Compound & Case & Method & Minimum adsorbate–surface N–Ir distance [Å] & d$_{max}$(C-C) within the adsorbate [Å] & C–N bond length in the adsorbate [Å] \\
\hline
CH$_2$CHCH$_2$-precovered Ir(111) (2.9 CH$_2$CHCH$_2$ per nm²) with adsorbed (CH$_3$)$_3$CNH$_2$ & slab cell with a surface area of 1.03 nm² & rev-vdW-DF2 & 2.19 & 1.54 & 1.51 \\